Calculated properties

formula  system  method  remark  initial-state oxygen 1s core-electron binding energy minus its mean value in the film without defects [eV]  initial-state O 1s core-level shift (CLS) from the same atom's binding energy in the pristine structure [eV]
amorphous InGaZnO4 generated with a cooling rate of 270 K/ps  O atom (bonded to 2 In and 1 Zn; 2.92 Å from the defect) at interstitial H (charge +1; as a hydroxyl; nearest metals In at 2.7 Å, Zn at 2.8 Å, In at 2.8 Å, In at 3.1 Å and In at 3.1 Å)  r²SCAN  not checked against measurements; a learned potential made the glass; includes a lasting rearrangement of the glass; without the cell's charged background, about 0.2 eV higher per unit of positive charge; with the core hole its sign may differ  -0.74  0.08